DFT results

Within DFT (r2SCAN), NbKB₂O₆ (Pmn2₁) is found to have an average Bader charge of K of 0.91 e, an average Bader charge of Nb of 2.93 e, an average Bader charge of B of 2.43 e and an average Bader charge of O of -1.45 e.
PuPa₂K₂Se₆ (C2/m) was studied in r²SCAN+rVV10, where its average Bader charge of K equals 0.81 e, its average Bader charge of Pa equals 2.06 e, its average Bader charge of Pu equals 1.59 e and its average Bader charge of Se equals -1.22 e.
Within r²SCAN+rVV10, C₁₂H₃₆AgBiI₁₂N₄ (P1̄) is found to have an average Bader charge of Ag of 0.33 e, an average Bader charge of Bi of 1.15 e, an average Bader charge of C of 0.04 e, an average Bader charge of N of -1.12 e, an average Bader charge of H of 0.19 e and an average Bader charge of I of -0.37 e.
Within DFT (r2SCAN), AlFeSc₄ (C2/c) is found to have an average Bader charge of Sc of 1.17 e, an average Bader charge of Fe of -2.26 e and an average Bader charge of Al of -2.41 e.